Compound, Symmetry, Case, Method, Remark, me* [m_e]
beta-germanium(IV) nitride, -, +2.25% uniaxial strain along [1-100], PBEsol, -, 0.24
Mg5ZnO6, Cmmm, at 2.5 GPa, r2SCAN, -, 0.35
Cl2Li5PS4, Amm2, "+1.5% uniaxial strain along [010], other dimensions held", TPSS, -, 1.24
tungsten sulfide selenide, P-3m1, -, PBE+D3(BJ), doubtful, 0.44
orthorhombic ZnGeN2, Pna21, "+3% biaxial strain in the (001) plane, other dimensions held", PBEsol, -, 0.15
CaO6TaV, F-43m, -, PBEsol, doubtful, 0.38
O6PbSrTi2, P4mm, -, LAK, doubtful, 0.73
Ge2SSe, -, "sheet, +1.2% biaxial strain in its plane", PBE, doubtful, 0.21
rutile-type calcium dibromide, -, at 3 GPa, r2SCAN, doubtful, 0.73
HfSn2SiO8, Cmm2, -2.25% uniaxial strain along [010], r2SCAN+rVV10, -, 0.34
InGaAl2O6, Cm, -3% biaxial strain in the (010) plane, LDA, -, 0.31
Si5Sn, P3m1, -, r2SCAN, doubtful: the gap is so narrow that the bands may be inverted, 0.28
Ga4In4SSe7, P3m1, -, r2SCAN+D3(BJ), -, 0.16
RbLiTa2O6, P4/mmm, -, PBEsol, -, 0.39
Ge3O8Si, C2/m, -1% uniaxial strain along [001], LAK, -, 0.32
AlN2Sc, P-6m2, on the lattice of GaAlN2, PBEsol, -, 0.46
Mo2Se7TeW2, P3m1, -, GFN1-xTB (tight binding), doubtful: it relaxed to a cell whose proportions differ from the given one's by over 8%, 0.77
GaAlN2, C2, -, PBEsol, -, 0.24
Al5GaP6, Cm, +3% biaxial strain in the (100) plane, PBEsol, -, 0.37
AlGaO6Sc2, R3, -, r2SCAN+rVV10, doubtful, 2.63
LaO6Sc2Y, Cm, +1.5% uniaxial strain along [100], LDA, -, 1.38
gallium orthovanadate, Cmmm, -, PBEsol, -, 0.72
AsO8PPb3, R3m, -, LDA, -, 0.58
Al5As4P, R3m, -, r2SCAN, -, 0.32
Ga2LaO6Y, R32, at 10 GPa, PBE, -, 0.53
magnesite (magnesium carbonate), -, -, GLLB-SC, -, 1.76
H6InMg2Tl, P4/mmm, -, PBE, doubtful: the gap is so narrow that the bands may be inverted, 0.25
BGaP2, P3m1, -, r2SCAN, -, 0.31
Al2Ga6Se7Te, P3m1, -0.5% biaxial strain in the (10-10) plane, r2SCAN+D3(BJ), doubtful, 0.46
BrCl5Cs2Sn2, Cmmm, -, LDA, -, 0.11
Pb2ZrTiO6, I4mm, -2.4% biaxial strain in the (001) plane, LDA, doubtful, 0.82
cubic pyrochlore yttrium digermanate, -, -, r2SCAN, -, 0.34